Calculated properties

Al2In2AsSb3 (#38); GGA-PBEsol (remark: doubtful); θD from the mean sound velocity: 226.0 K
(100) Cd2HgSSe2 surface (#44), 6.4 Å slab; r²SCAN (remark: doubtful: it includes the strain energy of another functional's geometry); surface energy σ: 0.35 J m-2
Ga5P2As3 (I-4m2), neutral As vacancy (site 1 of 2), 30-atom cell; GGA-PBE; mean outward displacement of first-shell atoms from the defect site: -0.119 Å; largest atomic shift in the host crystal: 0.685 Å
(10-10) tantalum heminitride surface (#164), 5.4 Å slab; r²SCAN; DOS within ~0.2 eV of EF: 0.911 states/eV per atom
TiMoN (I41md); GGA-PBE (remark: doubtful: it includes the strain energy of another functional's geometry); formation enthalpy: -0.80 eV atom⁻¹
(110) CsCl-type cobalt monosilicide surface (#221), 7.8 Å slab; vdW-DF; workfunction: 4.75 eV [lab value: CoSi (P213): work function = 4.87 eV (polycrystal)]
(101) ε-titanium dihydride surface (#139), 5.0 Å slab; GGA-PBEsol; film thickness (nucleus to nucleus): 4.209 Å; minimum atomic pair distance r_min: 1.899 Å
(100) V2RuCoSi2 surface (#31), 5.5 Å slab; r²SCAN; DOS within ~0.2 eV of EF: 0.989 states/eV per atom
(110) PtNiSi2 surface (#99), 6.9 Å slab; MACE-MPA-0 (machine-learned potential); surface energy σ: 0.90 J m-2
AgBiPI (R3m); GGA-PBEsol; volume: 25.7 Å³/atom
Ta2AsP, (010) film, about 8 Å thick ({100} on the underlying tetragonal axes), with Ge for the outermost As; LDA; workfunction: 4.86 eV
Ag9Au5 (#156), Hg_Au (site 4 of 5), 20% Hg doping; GGA-PBE (remark: doubtful); DOS within ~0.4 eV of EF: 0.284 states/eV per atom
WMoSeTe3 (#6), 2D sheet, 3L; LDA (remark: doubtful); ionization energy: 5.27 eV
lead dibromide (#156), neutral Br_Pb (site 2 of 3), supercell of 36 atoms, under bromine-rich conditions; optB88-vdW (remark: doubtful: it includes the strain energy of another functional's geometry); defect formation enthalpy ΔHf: -0.24 eV
(110) cadmium(II) telluride surface, 11.7 Å slab; LAK (remark: doubtful: it includes the strain energy of another functional's geometry); surface energy σ: 0.30 J m-2
ordered Sn0.5Si0.5C (#156); PBEsol+D3(BJ); theoretical maximum gap around the Fermi energy: 1.155 eV; theoretical electronic gap between occupied and empty levels: 1.155 eV
TaNb2W3C5 (Cm); r²SCAN; DOS within ~0.4 eV of EF: 0.370 states/eV per atom; ΔE_mix vs. Cm Nb3W3C5 and Cm Ta3W3C5: -3.499 meV/atom
cubic Sc2O3 (Ia-3), neutral Sc vacancy (site 1 of 2), 40-atom cell; r²SCAN; total spin magnetic moment of the cell: 3 μ_B; highest spin magnetic moment among all atomic sites: 0.669 μ_B
perovskite Ti3AlN; GGA-PBE; a: 4.128 Å; ρ_calc: 4.358 g/cm³; average nearest-neighbor distance: 2.235 Å; average bond length from Al to its 12 closest atoms: 2.919 Å [lab value: a = 4.11 Å (cubic antiperovskite)]
HfMoN2 (#58); GGA-PBEsol; DOS within ~0.2 eV of EF: 0.424 states/eV per atom
CoNiSi2 (P21), (100) surface, 13.4 Å film; GGA-PBE; workfunction: 4.93 eV
TiSSe (#164), 2D sheet, 3L; LDA (remark: doubtful: it includes the strain energy of another functional's geometry); energy of cleavage: 0.29 J m-2
HfIr3, (111) film, about 9 Å thick, with Ta for the outermost Hf; GGA-PBE; DOS within ~0.2 eV of EF: 1.028 states/eV per atom
Ti3MnO8 (#186), Ta_Ti, sublattice concentration 1/6; B3LYP; theoretical electronic gap between occupied and empty levels: 2.868 eV; total spin magnetic moment of the cell: 7 μ_B; highest spin magnetic moment among all atomic sites: 3.702 μ_B
FeNiP (P-62m), neutral Ni vacancy, 27-atom cell, from the pure elements; GGA-PBEsol; defect formation enthalpy ΔHf: 0.86 eV
AlB2-type MgB2 (P6/mmm), (11-20) surface, 4.6 Å film; r²SCAN (remark: doubtful: it includes the strain energy of another functional's geometry); surface energy σ: 2.68 J m-2
(001) palladium surface, 9.8 Å slab; PBE+SOC; DOS within ~0.2 eV of EF: 2.054 states/eV per atom
hcp Al (P63/mmc), (10-10) surface, 12.3 Å film; GGA-PBEsol; DOS within ~0.2 eV of EF: 0.432 states/eV per atom
carbon (#227), P_C, sublattice concentration 1/54; GGA-PBE; theoretical maximum gap around the Fermi energy: 3.707 eV; theoretical electronic gap between occupied and empty levels: 0.000 eV [lab value: undoped C (diamond, Fd-3m): band gap = 5.4 eV (0 K)]
Ta3Nb3P2N4 (#1); GGA-PBEsol; average bond length from N to its 6 closest atoms: 2.314 Å
(100) InAl2SbAs2 surface (#44), 6.3 Å slab; r²SCAN; ionization energy: 5.15 eV
Au2In3Sn (#166); GGA-PBEsol; volume: 23.6 Å³/atom